Formula	Space group	System	Method	d_min(Fe–Fe) [Å]
Cd25Fe2S27	Imm2	close dopant pair	r²SCAN	3.542
In7FeP8	P-4m2	far pair	HSE	5.831